Computed values

Within r²SCAN+D3(BJ), RuSn<sub>2</sub> (I4/mcm, no. 140) is found to have an E<sub>f</sub> of -0.14 eV/atom. As<sub>4</sub>Ga<sub>5</sub>P (Imm2, no. 44) was studied in optB86b-vdW (remark: doubtful: it includes the strain energy of another functional's geometry), where its E<sub>f</sub> equals -0.33 eV/atom. CoSiSr (P4/nmm, no. 129) was studied in r²SCAN+rVV10, where its E<sub>f</sub> equals -0.43 eV/atom. Within r²SCAN+D3(BJ), Sr2Ca4P3At3 (C2/m) (remark: doubtful: it includes the strain energy of another functional's geometry) is found to have an E<sub>f</sub> of -1.66 eV/atom. Within r2SCAN meta-GGA, Mn<sub>5</sub>Rh (P-62m, no. 189) (remark: doubtful: a missing or small moment may come from starting with too little spin, or none) is found to have an E<sub>f</sub> of 0.40 eV/atom. Pd2CuIn (P4/mmm) was studied in r2SCAN meta-GGA, where its E<sub>f</sub> equals -0.43 eV/atom. Within r²SCAN+D3(BJ)-ATM, I<sub>6</sub>K<sub>2</sub>LuTl (R3, no. 146) (remark: doubtful: it includes the strain energy of another functional's geometry) is found to have an E<sub>f</sub> of -1.65 eV/atom. Within PET-OMat-S (machine-learned potential), LaAlSn (P-6m2) is found to have an E<sub>f</sub> of -0.60 eV/atom.